Computed values

According to DFT (r2SCAN), the (211) surface of CoGa2 (space group P4/mmm) has a work function of 4.53 eV. At the r2SCAN+rVV10 level, the monoclinic La3Nd2Sn4 (102) surface (space group P2_1/c) shows a work function of 3.39 eV. According to r2SCAN+rVV10, the monoclinic Sc6N5 (131) surface (space group C2/m) has a work function of 2.59 eV. At the DFT (r2SCAN) level, the (110) surface of NbGe (space group Pnma) shows a work function of 4.47 eV. According to DFT (r2SCAN), the monoclinic Pr3CoC4 (311) surface (space group C2/m) (non-spin-polarized) has a work function of 2.54 eV. According to DFT (r2SCAN), the monoclinic Tb2MgIr2 (001) surface (space group C2/c) has a work function of 3.06 eV. At the DFT (r2SCAN) level, the rhombohedral Ti11HgB24 (22-43) surface (space group R-3m) shows a work function of 4.45 eV. According to DFT (r2SCAN), the monoclinic Pd5Te (111) surface (space group C2/m) has a work function of 4.76 eV. According to DFT (r2SCAN), the (111) surface of Ta3In (space group Pm-3n) has a work function of 4.06 eV. At the r2SCAN+rVV10 level, the hexagonal FeNb4Se8 (0001) surface (space group P6_3/mmc) shows a work function of 4.67 eV. At the DFT (r2SCAN) level, the tetragonal CaTiPd6 (112) surface (space group P4/mmm) shows a work function of 4.18 eV. According to DFT (r2SCAN), the monoclinic La5B2N6 (010) surface (space group C2/m) has a work function of 2.54 eV. According to DFT (r2SCAN), the orthorhombic CeRuRh (123) surface (space group Imma) has a work function of 3.16 eV. At the r2SCAN+rVV10 level, the (131) surface of ScGe2 (space group Cmcm) shows a work function of 4.11 eV. At the DFT (r2SCAN) level, the (111) surface of NiPdTe (space group Pnma) (no spin) shows a work function of 4.78 eV. At the DFT (r2SCAN) level, the tetragonal MnNi7As2 (101) surface (space group I4/mmm) shows a work function of 4.48 eV. According to DFT (r2SCAN), the tetragonal Pd8Ga2Te (001) surface (space group P4/mmm) has a work function of 4.91 eV. According to DFT (r2SCAN), the orthorhombic Cu6SnGe (010) surface (space group Pmm2) has a work function of 4.54 eV. At the DFT (r2SCAN) level, the (10-11) surface of Cu3InO6 (space group R-3) shows a work function of 5.44 eV. At the DFT (r2SCAN) level, the (103) surface of Ru2WSi (space group P4/mmm) shows a work function of 4.91 eV. At the r2SCAN+rVV10 level, the orthorhombic LaSn2 (131) surface (space group Cmmm) shows a work function of 3.51 eV. According to DFT (r2SCAN), the orthorhombic KCu2S3 (111) surface (space group Cmcm) has a work function of 4.01 eV. According to DFT (r2SCAN), the orthorhombic Mg2Rh3Sn (010) surface (space group Cmmm) has a work function of 4.23 eV. At the DFT (r2SCAN) level, the monoclinic Ni3Ge4 (20-1) surface (space group C2/m) (non-spin-polarized) shows a work function of 4.50 eV. According to r2SCAN+rVV10, the orthorhombic Th5Ge4Se (011) surface (space group Immm) has a work function of 3.41 eV. At the DFT (r2SCAN) level, the orthorhombic MgCuZn (110) surface (space group Imma) shows a work function of 3.95 eV. Measurements on TaSi2 (P6222) find a work function of 4.71 eV (298 K). At the DFT (r2SCAN) level, the (0001) surface of C40 TaSi2 (space group P6422) shows a work function of 4.21 eV. At the DFT (r2SCAN) level, the (110) surface of TiTa2Mo (space group F-43m) shows a work function of 4.62 eV. According to DFT (r2SCAN), the beta-tungsten monoboride (010) surface (space group Cmcm) has a work function of 4.57 eV. According to DFT (r2SCAN), the cubic Mn2VAl (110) surface (space group Fm-3m) has a work function of 4.50 eV. At the DFT (r2SCAN) level, the (10-1) surface of Hf4Co2In5 (space group P2/m) shows a work function of 4.49 eV. At the DFT (r2SCAN) level, the (01-12) surface of Pd20Te7 (space group R-3) shows a work function of 4.74 eV.